First-principles data

revPBE+D3(BJ) predicts that a (11-20)-oriented rhombohedral CdHgSSe surface (space group R3m) (6.4 Å thick film) has an electron affinity of 4.32 eV.

r2SCAN+D3(BJ) gives a two-dimensional (2D) nanosheet of alpha-bismuth selenide (thickness 1 layer) an E_f of -0.38 eV/atom.